First-principles data

| Formula | Symmetry | Case | Theory | Remark | Result |
|---|---|---|---|---|---|
| In2GaAsSb2 | I-4m2 | neutral Ga-on-Sb antisite, 30-atom cell, from the pure elements | HSE06 hybrid DFT | doubtful: it includes the strain energy of another functional's geometry | E<sub>f</sub> 1.63 eV |
| ordered Sc<sub>0.25</sub>Ga<sub>0.5</sub>Al<sub>0.25</sub>N | No. 38 | Se replacing N (next to 1 Al, 2 Ga and 1 Sc), substituted fraction x = 1/16 | r2SCAN meta-GGA | - | calculated widest DOS gap near the Fermi level E<sub>F</sub> 2.228 eV; calculated energy gap between occupied and unoccupied states 0.000 eV |